First-principles data

According to r2SCAN+rVV10, the etch step PF3(g) → F (on 1 Al) + PF2 (on 2 Al and 1 O) (PF3 breaking its P-F bond) on clean α-Al2O3(1-102) surface (1.22 nm² surface cell) (remark: not checked against measurements) has an energy change on forming the product from the separated reactants of -2.17 eV.